DFT results

With DFT-HSE06, we obtain for Rh2Na2GeSe6 (space group #12) a calculated band gap Eg of 1.87 eV. With DFT-r2SCAN, we obtain for AlAu4Mg2Y (space group #166) a CIELAB lightness L* of 85, an a* coordinate in CIELAB color space of 2, a CIE b* of -1 and a C*ab of 2. Calculations on Co2ZrSiB (space group #107) with DFT-r2SCAN yield a magnitude of e²qQ/h at the B site of 0.426 MHz and a position of the highest-frequency peak in the boron NQR spectrum of 0.213 MHz. With DFT-r2SCAN, we obtain for K4Y3BiO8 (space group R-3m) a CBM effective mass of 1.60 m0. Calculations on PaPb2Br8 (space group #12) with r²SCAN+rVV10 yield a local magnetic moment on Pa of 0.97 μB. Calculations on AlPdY (space group #57) with DFT-r2SCAN yield a nearest-neighbour bond length d(Pd–Al) of 2.66 Å and a nearest-neighbour bond length d(Y–Pd) of 2.92 Å. Calculations on CoCaO3 (space group #11) with r²SCAN+U yield a calculated band gap Eg of 1.23 eV. With DFT-r2SCAN, we obtain for Ba2PtIn2 (space group C2/m) a CIELAB lightness L* of 73, an a* coordinate in CIELAB color space of 3, a CIE b* of 4 and a C*ab of 5. With r²SCAN+rVV10, we obtain for AcLiFr2Br6 (space group #225) a nearest-neighbour bond length d(Li–Br) of 2.70 Å, a nearest-neighbour bond length d(Ac–Br) of 2.99 Å and a nearest-neighbour bond length d(Fr–Br) of 4.03 Å. Calculations on Pt2Ni5 (space group #12) with DFT-r2SCAN yield a ⟨q_Bader⟩(Ni) of 0.22 e and a ⟨q_Bader⟩(Pt) of -0.56 e. With DFT-r2SCAN, we obtain for Sn2Pt5Ba (space group #71) a number of electrons in occupied 5p states per Sn atom of 2.7 and an occupied Sn 5p band center relative to the Fermi level of -4.05 eV. With DFT-r2SCAN, we obtain for Ag3PtF8 (space group C222) a plasma frequency of 0.79 eV, an rms band velocity at the Fermi level of 0.85 ×10⁵ m/s, a ρ0λ product of 85.0 ×10⁻¹⁶ Ω m², a smallest intraband plasma frequency of 0.21 eV, an ωp,max of 1.06 eV and a ρλ product along the best axis of 45.8 ×10⁻¹⁶ Ω m². With DFT-r2SCAN, we obtain for Sr2Pd5Ga3 (space group Ibam) a ρλ product along the least favorable axis of 34.6 ×10⁻¹⁶ Ω m². With DFT-r2SCAN, we obtain for Ag5OF5 (space group #12) a ratio of bulk modulus to shear modulus of 9.55, a speed of sound (longitudinal) of 3.39 km/s, a transverse wave speed cT of 1.03 km/s, a mean sound velocity vm of 1.17 km/s, a Debye temperature TD of 141 K and a glass limit of κ_lat of 0.50 W/m-K. With DFT-r2SCAN, we obtain for HfRuPtZn (space group F-43m) (remark: metallic, and in good metals electrons carry most of the heat) an electronic thermal conductivity from the Wiedemann–Franz law at room temperature of 77 W/m-K, a ratio of bulk modulus to shear modulus of 2.35, a speed of sound (longitudinal) of 4.73 km/s, a transverse wave speed cT of 2.47 km/s, a mean sound velocity vm of 2.76 km/s, a Debye temperature TD of 329 K and a glass limit of κ_lat of 0.87 W/m-K. Calculations on ScFe2Ba3O8 (space group #13) with r²SCAN+U yield a ρ of 5.27 g/cm3.